First-principles data

PET-OMat-S (machine-learned potential) predicts that Sr2Pt3CdSb4 (P-4m2) has a formation energy per atom of -0.69 eV/atom. DFT-HSE06 predicts that CaGeTe2 (Imma) has a formation energy per atom of -0.87 eV/atom. DFT-PBEsol gives CsB3S5 (P1) (uniaxial strain ε = -3% along [100]) an electron effective mass m* of 1.03 m₀. DFT-HSE06 gives KLaSiSe2S2 (P2_1) a formation energy per atom of -1.54 eV/atom. HSE06+D3 predicts that C4O2Se4 (P21/c) (+1.5% biaxial strain in the (010) plane) has an electron effective mass m* of 2.30 m₀. DFT-PBEsol gives Li8TeSe3O16 (P2) a formation energy per atom of -1.46 eV/atom. DFT-PBEsol predicts that nickel telluride (Ni2Te) (P6_3/mmc) has a mean atomic volume of 15.1 Å^3/atom. TASK predicts that K2Na2PoSe (P4/nmm) (remark: doubtful) has a directional harmonic mean hole mass ⟨1/m_h*⟩⁻¹ of 0.971 m₀. DFT-r2SCAN gives LiNaBi2Se4 (P2/m) a calculated direct band gap of 1.484 eV. DFT-r2SCAN predicts that Al6N5As (R3) (-0.5% (0001) biaxial strain) has a mean atomic volume of 11.9 Å^3/atom. HSE03 predicts that lead bismuth oxide (Pb7Bi3O2) (I4/mmm) has a mean atomic volume of 28.3 Å^3/atom. r²SCAN+rVV10 gives In4AlP4As (R3m) an electron effective mass m* of 0.09 m₀.